Formula; Space group; System; Method; Remark; Result
Sc5Co4Pd; P4/mmm; -3% biaxial strain in the (001) plane; HSE06; -; calculated bandgap energy 0.00 eV
double perovskite AlO6Sr2Ta; Fm-3m, No. 225; +1% [110] uniaxial strain; AM05; -; calculated smallest valence-to-conduction band gap at the same k-point 3.583 eV
SSeSi; P21/c, No. 14; +2% [001] uniaxial strain; LDA; -; conduction-band effective mass 0.56 m0
Mn3Bi; Cmcm; -; r²SCAN; -; "calculated density 7.966 g/cc; average nearest-neighbor distance 2.813 Å; unit-cell edge length a 4.167 Å; lattice parameter b 17.93 Å; lattice parameter c 4.171 Å; ⟨d_NN⟩ (Bi site, 9-fold coordination) 2.982 Å"
YSc4Ir5; P4/mmm; -; PET-OMat-S (machine-learned potential); -; mean atomic volume 17.5 A^3/atom
Ge2I6Sr; C2/m, No. 12; +2% biaxial strain parallel to (001), zero out-of-plane strain; GW (G0W0 from r²SCAN); -; calculated bandgap energy 3.38 eV
HNbS2; R3m, No. 160; -; LDA; -; bulk modulus B 64 GPa
As2S3; P-1; +2% biaxial strain in the (001) plane; MACE-MPA-0+D3(BJ) (machine-learned potential); -; "energy difference ΔE with respect to the unstrained lattice 2.923 meV per atom; avg. in-plane stress (+ = tension) 0.944 GPa"
AlCe; Cmcm, No. 63; -; LDA; -; calculated bandgap energy 0.00 eV
Al2In3P3Sb2; Imm2, No. 44; +1% [100] uniaxial strain; MACE-MPA-0 (machine-learned potential); -; "energy difference ΔE with respect to the unstrained lattice 0.613 meV per atom; uniaxial tensile stress (negative in compression) 0.714 GPa"
GaPd2Sc3Zn3; P-6, No. 174; -; MACE-MPA-0 (machine-learned potential); -; mean atomic volume 17.5 A^3/atom
AlPbSb; P-3m1, No. 164; -; r²SCAN; -; "calculated density 5.817 g/cc; average nearest-neighbor distance 2.751 Å; unit-cell edge length a 4.529 Å; lattice parameter c 11.44 Å; ⟨d_NN⟩ (Pb site, 4-fold coordination) 2.914 Å"
Be2Mg2Te5Zn; R3m, No. 160; pressure: 1 GPa; r²SCAN; -; DOS near E_F (about ±0.2 eV) 0.208 states/eV per atom
ZnSiSe; P3m1; -; PET-MAD-S 1.6 (machine-learned potential); without LO-TO splitting; highest-frequency Γ mode without LO–TO splitting 312 cm-1
Au5Mo; P2/m, No. 10; +1.6% equibiaxial strain in (001); PBEsol; -; mean atomic volume 17.0 A^3/atom
As2W; Cmc21, No. 36; -0.5% [001] uniaxial strain; r²SCAN; -; mean atomic volume 17.1 A^3/atom